Simulation summary

- Hf2ZrNbS8 [#156], substitutional P on the S site (site 1 of 8), 1-in-24 replacement: PET-OMat-S (machine-learned potential) (remark: doubtful: it includes the strain energy of another functional's geometry) ΔE_sub 2.56 eV
- beta-Nb2C, substitutional Zr on the Nb site, 1-in-18 replacement: DFT-LDA (remark: doubtful: it includes the strain energy of another functional's geometry) ΔE_sub 0.14 eV
- BaSrRu2O6 [I-42m], Sb substituting for Ru, 1 in 6: r2SCAN meta-GGA ΔE_sub -0.99 eV
- WMoSeTe3 [#187], substitutional Nb on the W site (next to 6 Te), 1-in-6 replacement: r2SCAN+rVV10 ΔE_sub -1.11 eV
- Sc2Rh5B2Si [P4/mbm], Ge substituting for Si, 1 in 4: DFT (PBEsol) ΔE_sub 0.55 eV
- Ta2Cr2O11 [#166], substitutional H on the O site (site 3 of 3), 1-in-22 replacement: vdW-DF-C09 (remark: doubtful: it includes the strain energy of another functional's geometry) ΔE_sub 3.26 eV
- AlNbO4 [#109], substitutional Ge on the Al site, 1-in-6 replacement: HSE06 hybrid DFT ΔE_sub 4.72 eV
- KNa2PO3S [#8], substitutional Cl on the S site, 1-in-4 replacement: r2SCAN meta-GGA ΔE_sub 0.80 eV
- 2H-TaS2, substitutional Mg on the Ta site, 1-in-8 replacement: rev-vdW-DF2 (remark: doubtful: it includes the strain energy of another functional's geometry) ΔE_sub 2.60 eV
- PtIn2 [Fm-3m], Ga substituting for In, 1 in 16: DFT (PBEsol) ΔE_sub 0.07 eV
- Pb6S4SeTe [#8], substitutional Br on the S site (site 4 of 4), 1-in-12 replacement: TPSS (remark: doubtful: it includes the strain energy of another functional's geometry) ΔE_sub -0.02 eV
- Ru2IrCuAl2 [P4/mmm], In substituting for Ru, 1 in 8: SevenNet-0 (machine-learned potential) ΔE_sub -0.78 eV
- LiCuGa2Se4 [#121], substitutional Zn on the Ga site, 1-in-10 replacement: PET-MAD-S 1.6 (machine-learned potential) ΔE_sub 0.11 eV
- IrSF, substitutional Pb on the Ir site in a sheet, 1-in-12 replacement: r2SCAN+rVV10 ΔE_sub -0.33 eV
- CoCu3Al6 [#156], substitutional Hg on the Al site (site 6 of 6), 1-in-18 replacement: TM (remark: doubtful: it includes the strain energy of another functional's geometry) ΔE_sub 0.91 eV
- TiPd2 [I4/mmm], V substituting for Pd, 1 in 18: DFT (PBEsol) ΔE_sub 1.38 eV